## PtTe (P42/mmc)
HSE results
calculated least direct gap: 1.19 eV
calculated band gap with spin-orbit coupling: 0.19 eV
calculated least direct gap with spin-orbit coupling: 1.11 eV
lab value: PtTe (orthorhombic): band gap = 0 eV (a metal, no gap)

## Al2GeSe (I-42d)
HSE results
calculated least direct gap: 2.00 eV
calculated band gap with spin-orbit coupling: 1.80 eV